Calculated properties

Compound; Symmetry; System; Theory; Remark; Result
monoclinic HfO₂; P2₁/c; Cu substituting for Hf (Cu_{Hf}), charge -2, spin 1/2, about C1 symmetry, nucleus: O with 1 Cu at 1.91 Å and 2 Hf at 1.99 to 2.09 Å, 1.91 Å from the atom with the most spin; HSE06; -; "oxygen-17 hyperfine interaction tensor eigenvalue closest to zero -32.8 MHz; principal component of A(¹⁷O) with the second-largest magnitude -32.9 MHz; ¹⁷O HFC principal value Aii (greatest in magnitude) -63.8 MHz; core-polarization contribution to the ¹⁷O isotropic hyperfine coupling constant 7.56 MHz"
WC; P6̄m2; vacancy-assisted Mn migration, occupying the W lattice site, associated with a missing W atom; RPBE on r²SCAN geometries; -; magnetic moment of Mn at the transition state 1.23 Bohr magnetons
NO(ads) on NiAl(110), mixed Al–Ni termination; -; 0.94 nm² of surface per periodic cell; rev-vdW-DF2; -; "work function Φ at 5.3 nm⁻² 6.06 eV; average net Bader charge on each adsorbate at 5.3 nm^-2 -1.57 e; work function Φ at 13.8 nm⁻² 6.64 eV; average net Bader charge on each adsorbate at 13.8 nm^-2 -0.78 e; work function Φ at 14.9 nm⁻² 6.35 eV; average net Bader charge on each adsorbate at 14.9 nm^-2 -0.65 e"
Mg/Ti co-substituted wurtzite AlN with cation-site fractions of 4.17% Mg and 4.17% Ti; -; fully relaxed Al₄₄Mg₂Ti₂N₄₈ supercell, one special quasi-random structure; r²SCAN+rVV10; -; "ECN(Al) 4.0; average bond distance of Al to its bonded neighbors 1.890 Å; ECN(Mg) 4.0; average bond distance of Mg to its bonded neighbors 2.036 Å; ECN(Ti) 4.0; average bond distance of Ti to its bonded neighbors 1.919 Å"
aqueous conversion of [Sb(C2H4NO2)(OH)2(H2O)] (roughly square pyramidal, singlet, ligand bound by 1 amine N and 1 carboxyl O) to [Sb(C2H5NO2)(OH)3] (seesaw, singlet, ligand bound by 1 carboxyl O, protonated at amine N); -; "balanced by liquid water; ligand, in any protonation state: glycinate"; r²SCAN-D4/SMD//B3LYP-D4 with no outer waters; not checked against measurements; standard Gibbs energy difference (products − reactants) at 25 °C -9.8 kJ/mol
α-AlF₃(011̄2) with an added AlF₃ monomer; -; ligand transfer F* + HCl → Cl* + HF, which hands Cl to the added Al atom (originally bonded to 5 F), simulation cell with a 1.92 nm² cross-section parallel to the surface; RPBE//r²SCAN+rVV10; not checked against measurements; "adsorption energy of the unreacted molecule (negative = exothermic) -0.35 eV; reaction energy ΔE = E(separated products) − E(separated reactants) 0.30 eV; reaction energy before product desorption, relative to the separated reactants 0.27 eV; desorption energy (E_des) of the gas-phase product 0.03 eV"
bare m-WO₃(001) surface; -; "surface W atom (bonded to 6 O; 1.7 Å below the surface's top heavy atom; one of 4 alike)"; r²SCAN on r²SCAN+rVV10 geometries; -; ground-state QTAIM charge of W 3.06 e
hydroxylated α-Al₂O₃ (0001) facet with bridge-bonded OH at a surface concentration of 15.3/nm²; -; "Al atom (in C4H10AlO; bonded to O and C, and to 2 O of the surface) of the adsorbed product of the step O-H* + AlMe2(OiPr) → O-AlMe(OiPr)* + CH4, adsorbed at a surface density of 0.73 × 10¹⁴ per cm²"; r²SCAN on r²SCAN+rVV10 geometries; the product may have lower forms; "ground-state QTAIM charge of Al 2.43 e; Bader charge on core-ionised Al, counting the hole's positive charge 2.75 e; Bader electrons gained by the adsorbate upon core-hole creation (overestimates the charge transfer) 0.28"
SrHfO₃ (perovskite, 8 f.u.) with Mg-for-Hf substitution (×1) and O vacancy (×1); -; stress-free P1 cell, most stable ordering found, pseudocubic frame with a ≤ b ≤ c; LDA; "not checked against measurements; includes local shifts around the defects"; "polar displacement parallel to a averaged over hafnium sites 0.036 Å; mean Hf polar displacement along the b axis 0.014 Å; mean polar displacement Δ_Hf along c 0.007 Å; P_ionic from formal oxidation states 4.5 μC cm⁻²"
gas-phase dissociation AlMe(iBu) → AlMe + iBu; -; -; B2GP-PLYP-D3(BJ)//ωB97X-D3(BJ); not checked against measurements; BDE(0 K) 1.71 eV
1,2,4-triazole adsorbed on hydroxylated monoclinic ZrO2(-111), with 4.5 bridging OH per nm²; -; molecular adsorption, coverage 0.75 nm⁻²; r²SCAN+rVV10; -; "net QTAIM charge of the adsorbate 0.01 e; change in vacuum level on adsorption 0.00 eV"
gas-phase dissociative electron attachment e⁻ + BMe2(NH2) → BMe(NH2) + CH3⁻; -; -; B2GP-PLYP-D3(BJ)//ωB97X-D3(BJ); not checked against measurements; 0 K thermochemical threshold energy 4.39 eV